Crystal & Space group & System & Method & Result & experiment \\
\hline
Li$_{3}$Ni$_{3}$FeO$_{8}$ & C2/m & - & r2SCAN+U & calculated density 4.65 g/cm3; decomposition energy (negative if stable) 36 meV atom⁻¹ & - \\
clinocervantite (antimony(III,V) oxide) & - & - & r²SCAN & calculated density 6.61 g/cm3; decomposition energy (negative if stable) -85 meV atom⁻¹; E$_{coh}$ 4.24 eV atom⁻¹ & SbO2 (phase not stated): density = 6.641 g/cm³ (powder, specific gravity, heated at 740-830 C for 21 h), cohesive energy = 4.1853 eV per atom (0 K) \\
RhF$_{7}$ & Imm2 & - & r²SCAN & calculated density 3.35 g/cm3; decomposition energy (negative if stable) 192 meV atom⁻¹; E$_{coh}$ 2.51 eV atom⁻¹ & - \\
Cd(AsF$_{6}$)F & Pmma & ISPIN = 1 & r²SCAN & calculated density 3.92 g/cm3; E$_{coh}$ 3.46 eV atom⁻¹ & - \\
CrFe2AlB4 & Pmmm & - & GGA-PBEsol & calculated density 5.84 g/cm3; N(E$_{F}$) 0.40 per eV per atom & - \\
Rb2Mn3O4 & C2/c & - & r²SCAN & calculated density 4.67 g/cm3; decomposition energy (negative if stable) 5 meV atom⁻¹; E$_{coh}$ 4.25 eV atom⁻¹ & - \\
MgCoGe & P4/nmm & - & r2SCAN+rVV10 & calculated density 5.74 g/cm3; E$_{coh}$ 3.84 eV atom⁻¹; N(E$_{F}$) 0.41 per eV per atom & - \\
K$_{2}$CrI$_{4}$ & I4/mmm & - & r²SCAN & calculated density 3.47 g/cm3; decomposition energy (negative if stable) 41 meV atom⁻¹; E$_{coh}$ 2.66 eV atom⁻¹ & - \\
K$_{8}$Ge$_{3}$V$_{13}$O$_{40}$ & P1 & - & r2SCAN+U & calculated density 3.31 g/cm3; decomposition energy (negative if stable) 33 meV atom⁻¹ & - \\
C$_{6}$H$_{2}$O$_{4}$Cl$_{2}$ & P2$_{1}$/c & - & r2SCAN+D4 & calculated density 2.03 g/cm3; decomposition energy (negative if stable) 258 meV atom⁻¹ & - \\
half-Heusler ScPdSb & - & - & r²SCAN & calculated density 7.11 g/cm3; E$_{coh}$ 4.70 eV atom⁻¹ & - \\
Hg$_{3}$Se$_{2}$F$_{2}$ & I2$_{1}$3 & - & r2SCAN+D4 & calculated density 9.02 g/cm3; decomposition energy (negative if stable) -43 meV atom⁻¹ & - \\